When a gold dopant on a copper site in Hf₄RhCu [P4/mmm, no. 123] (1 in 4) is calculated with PBEsol, the energy of substitution is -0.85 eV.
When a mercury dopant on an aluminum site (next to 8 Al and 4 Ti) in TiMoAl₆ [P4/mmm, no. 123] (1 in 24) is calculated with SevenNet-l3i5 (machine-learned potential), the energy of substitution is 1.24 eV.
When a bismuth dopant on a phosphorus site in PdWP₂ [P6₃/mmc, no. 194] (1 in 16) is calculated with PBEsol, the energy of substitution is 2.50 eV.
When In substituting for Sc in LaSc2O4 [I41/amd] (1 in 8) is calculated with r2SCAN, the energy of substitution is 1.85 eV.
When a silicon dopant on a manganese site in G-phase MnAl₁₂ (1 in 4) is calculated with PBEsol (remark: doubtful), the energy of substitution is 3.01 eV.
When a lanthanum dopant on a barium site in BaCuSi₂P₃ [P2₁/m, no. 11] (1 in 6) is calculated with PBEsol+D3(BJ) (remark: doubtful: it includes the strain energy of another functional's geometry), the energy of substitution is 0.36 eV.
We ran MACE-MPA-0 (machine-learned potential) on a gold dopant on a platinum site in Hf₆PtGe₂ [P31m, no. 157] (1 in 6) and found that its energy of substitution is 1.64 eV.
When Cl substituting for S (3-fold site) in HfSnS2Se2 [C2] (1 in 8) is calculated with PBEsol, the energy of substitution is -0.95 eV.